Computed values

With MACE-MPA-0 (machine-learned potential), we obtain for a neutral Al_Se center (site 1 of 4) in GaAl₄Se₇ in Pmn2₁ (pure-element reservoirs, 24-atom supercell) an energy of formation of 2.00 eV. With HSE06, we obtain for NiVO₄(001) surface in C2/m (thickness t = 12.0 Å) (remark: doubtful) a theoretical bandgap energy of 1.05 eV. With PBEsol, we obtain for rutile VO₂(101) surface (thickness t = 11.9 Å) a magnetization M of 0.33 μ_B/atom. With BEEF-vdW, we obtain for HfZrCTe in P6₃mc a mean density of states in a window of roughly ±0.4 eV centred on E_F of 0.269 states/eV per atom. With r²SCAN, we obtain for ZrMoO₄(110) surface in I4₁/amd (thickness t = 8.8 Å) a maximum atom-resolved spin moment of 1.428 Bohr magnetons. With HSE06, we obtain for wolframite-type ScTaO₄ a theoretical bandgap energy of 5.77 eV. With PBEsol, we obtain for a Cd_Ni center in NiCr₂S₄ in I4₁/amd (1 out of 4) (remark: doubtful) a mean density of states in a window of roughly ±0.4 eV centred on E_F of 0.457 states/eV per atom, an electron spin polarization in an energy window around E_F of 58.69 %, a total spin magnetic moment of the cell of 18.17 Bohr magnetons and a maximum atom-resolved spin moment of 2.457 Bohr magnetons. With HSE06, we obtain for K₂MoCl₄Br₂ in C2/m a mean bond length at the K site for 12-fold coordination of 3.649 angstrom. Calculations on HfMoN2 in P-6m2 with r²SCAN yield an E_f of -1.10 eV/atom. With r2SCAN+rVV10+SOC, we obtain for ScTiPd₃Au₄ in Cm a mean density of states in a window of roughly ±0.4 eV centred on E_F of 0.475 states/eV per atom. Calculations on a neutral Cuᵢ center in Ca₆TiO₈ in Fm-3m (pure-element reservoirs, 30-atom supercell) with MACE-MPA-0 (machine-learned potential) yield an energy of formation of 2.04 eV. Calculations on La₄Ga₂Al(10-11) surface in R-3m (thickness t = 8.8 Å) with SevenNet-l3i5 (machine-learned potential) yield a surface energy γ of 0.57 J m⁻². Calculations on a neutral V_Ga center (site 1 of 4) in Ga₂AlNP₂ in Cm (36-atom supercell) with HSE06 yield a theoretical widest band gap in the vicinity of the Fermi level of 0.703 eV and a theoretical E_LUMO − E_HOMO of 0.000 eV. Calculations on ScNbPd₁₄ in P4/mmm with PBEsol yield a mean density of states in a window of roughly ±0.4 eV centred on E_F of 1.018 states/eV per atom. With HSEsol, we obtain for Cd₂HgS₂Se(010) surface in Imm2 (thickness t = 8.4 Å) a theoretical lowest direct bandgap of 1.822 eV. Calculations on a Hg_In center in InGaAlN₃ in Cc (1 out of 6) with LDA (remark: doubtful: it includes the strain energy of another functional's geometry) yield an energy of substitution of 3.47 eV. Calculations on Ni₆AlCu in C2/m with r²SCAN yield a mean atomic volume of 10.9 Å^3/atom. Calculations on TiTe₄ in P4/mcc with PBEsol yield an elastic stiffness constant C33 of 43.02 GPa, an elastic stiffness constant C44 of 17.52 GPa, a ν_H of 0.241, a longitudinal acoustic velocity (polycrystalline average) of 3.155 km/s, a speed of sound (shear waves, polycrystal) of 1.844 km/s and a Θ_D (elastic) of 201.2 K. With r²SCAN, we obtain for Ga₄N₃P(11-20) surface in R3m (thickness t = 6.7 Å) an E_vac − E_VBM of 5.35 eV. With r2SCAN+SOC, we obtain for a neutral V_Pt center (next to 1 Ni, 8 Pt and 3 Zn) in Pt₆NiZn₂ in Fmmm (pure-element reservoirs, 27-atom supercell) (remark: doubtful: it includes the strain energy of another functional's geometry) an energy of formation of 1.32 eV. Calculations on a neutral V_Au center in BaAu₂O₂ in I4₁/amd (pure-element reservoirs, 30-atom supercell) with LDA (remark: doubtful: it includes the strain energy of another functional's geometry) yield an energy of formation of 0.98 eV. With r2SCAN+rVV10, we obtain for a Nb_Si center in wurtzite-stannite Cu₂CdSiS₄ (1 out of 4) a theoretical E_LUMO − E_HOMO of 0.445 eV. With HSE06, we obtain for Co substituting for Au in Au in Im-3m (6.25% Co) a mean density of states in a window of roughly ±0.4 eV centred on E_F of 0.259 states/eV per atom, an electron spin polarization in an energy window around E_F of -3.83 %, a total spin magnetic moment of the cell of 2.236 Bohr magnetons and a maximum atom-resolved spin moment of 2.130 Bohr magnetons. Calculations on an Ag_Cd center in CdSnGe₂O₇ in Imma (1 out of 4) with r²SCAN yield a total spin magnetic moment of the cell of 1 Bohr magnetons and a maximum atom-resolved spin moment of 0.441 Bohr magnetons. Calculations on Y3NbRu4 in P4/mmm with PBEsol yield a mean density of states in a window of roughly ±0.2 eV centred on E_F of 0.447 states/eV per atom, a polycrystalline shear modulus in the Voigt-Reuss-Hill approximation of 60.76 GPa, a Young's modulus (Voigt–Reuss–Hill average) of 160.5 GPa, an elastic stiffness constant C11 of 272.2 GPa, an elastic stiffness constant C12 of 94.55 GPa and an elastic stiffness constant C13 of 93.24 GPa. With r²SCAN, we obtain for an In_Pd center in TaPd in P4/nmm (1 out of 16) a mean density of states in a window of roughly ±0.4 eV centred on E_F of 0.647 states/eV per atom. Calculations on a neutral Oᵢ center in 6H-perovskite Ba₃LaRu₂O₉ (30-atom supercell) with HLE17 yield a total spin magnetic moment of the cell of 7.995 Bohr magnetons and a maximum atom-resolved spin moment of 1.845 Bohr magnetons. With r2SCAN+D3(BJ), we obtain for a two-dimensional (2D) nanosheet of SbSeCl in P3m1 (2-layer stack) a theoretical bandgap energy of 0.82 eV. With HISS, we obtain for Mg₃Y₃Zn₂Al(10-10) surface in P-62m (thickness t = 19.7 Å) a mean density of states in a window of roughly ±0.2 eV centred on E_F of 0.550 states/eV per atom. With TM, we obtain for a Nb_V center in VMo₃ in Fm-3m (1 out of 8) a mean density of states in a window of roughly ±0.4 eV centred on E_F of 0.548 states/eV per atom. Calculations on Rb substituting for Cs in Cs2Co3S4 in C2/m (1 in 8) with HSE06 yield a lattice constant a of 12.83 angstrom, a b of 14.00 angstrom, a c lattice constant of 5.816 angstrom, an avg. dopant–NN distance (18 neighbors) of 3.867 angstrom and a ΔV_atom/V_atom of -0.816 %. Calculations on a sheet of VSn2PtS8 in Cm (1 layer) with rVV10 yield a cleaving energy of 0.37 J m⁻².